DFT (r2SCAN) gives the (10-12) surface of YAu2Ga (space group P63/mmc) (ending in 2 Au over YAu and, on the other side, ending in YAu over 2 Ga) a surface energy averaged over both terminations of 1.13 J/m2 and a mean direction-averaged surface stress (tensile positive) of 0.4 N/m.

r2SCAN+rVV10 with HSE06 band edges gives Ni on Sn's site in Janus SnSeS (space group P3m1) a zero-phonon line for electron capture in charge state +2 of 1.23 eV, a relaxation energy for electron capture in charge state +2 of 0.78 eV, an average phonon energy for electron capture in charge state +2 of 15 meV, a Huang–Rhys factor S (lower bound, electron capture, q = +2) of 52.7 and a configuration-coordinate crossing-point barrier for electron capture by the +2 charge state of 0.06 eV.

r2SCAN+rVV10 gives RbS2SnTl (space group C2/m, No. 12) a nearest-neighbour Sn–S distance of 2.50 Å, a nearest-neighbour Tl–S distance of 2.88 Å and a nearest-neighbour Rb–S distance of 3.29 Å.

DFT (r2SCAN) gives the (111) surface of ScPd2Pb (space group Fm-3m) (ending in half a plane of Pb over Pd) an average surface stress (f_xx + f_yy)/2 (positive in tension) of 1.9 N/m.

DFT (r2SCAN) predicts that the (10-11) surface of TaFe2 (space group P63/mmc) (ending in half a plane of Fe over 2 Fe) has a work function Φ of 4.17 eV.

r2SCAN+rVV10 with HSE06 band edges gives a missing Mg atom (v_Mg) in In2Mg2Se5 (space group P-3m1, No. 164) (optimal growth conditions for forming the defect) a ΔE_f(q = -2) with the Fermi energy at the VBM of 3.47 eV.

r2SCAN with HSE06 band edges gives 2H-carborundum a p-type Fermi-level pinning energy relative to the valence band maximum of -0.79 eV and an n-type Fermi-level limit below the conduction band edge of -1.14 eV.

DFT (r2SCAN) predicts that the (111) surface of HoCu4Ag (space group F-43m) (ending in 3 Cu over Ag and, on the other side, ending in Ho over Cu) has a surface energy averaged over both terminations of 1.54 J/m2 and a mean direction-averaged surface stress (tensile positive) of 1.4 N/m.

hybrid DFT (HSE06) predicts that the (001) surface of Ag2B2SeS3 (space group C2) (ending in Ag over Se, from the bulk band edges) has an EA of 2.60 eV.

r2SCAN+rVV10 gives a self-trapped hole (STH) in C7H10N2 (space group P21/c, No. 14) a trapping energy of 0.33 eV, an energy level above the valence band maximum of 0.83 eV, a lattice distortion energy of 0.50 eV and a hopping barrier of 0.18 eV.

r2SCAN with HSE06 band edges gives interstitial Be in chalcopyrite BeSiN2 (space group I-42d) (remark: further charges may be stable) an E(+1/+2) - E_VBM of 4.75 eV and an E_CBM - E(+1/+2) of 0.11 eV.

r2SCAN+rVV10 with HSE06 band edges gives an O dopant on a Cl site (O_Cl) in C13H11ClCuN3 (space group Cmc21, No. 36) (atomic chemical potentials pinned by the products of host decomposition) (remark: further charges may be stable) a ΔE_f(q = 0) with the Fermi energy at the VBM of 0.88 eV and a ΔE_f(q = -1) with the Fermi energy at the VBM of 2.90 eV.

DFT (r2SCAN) gives the AuNi3Si6 (10-11) surface (space group R-3m, No. 166) (outermost layer half a plane of Ni, subsurface Si, Si, Si, Ni and Au) a specific surface energy of 1.63 J/m2.

DFT (r2SCAN) gives the BiCuLa2S5 (101) surface (space group Pnma, No. 62) (outermost layer LaS, subsurface Bi) an average surface stress (f_xx + f_yy)/2 (positive in tension) of -0.8 N/m.

DFT (r2SCAN) predicts that a neutral Fe vacancy in Ba3FeN3 (space group P63/m) (Fe-rich) has an unrelaxed defect formation energy of 6.83 eV and a total moment difference (final − initial) of 2 μB.

RPA+ on r2SCAN's orbitals gives a neutral O vacancy (on the site with bonds of Zr 2.05, Zr 2.07, Zr 2.16 Å) in ZrO2 (monoclinic, charge 0) (remark: this method missed its lab check) a defect formation energy (DFE) w.r.t. one half of a free O2 molecule of 6.55 eV.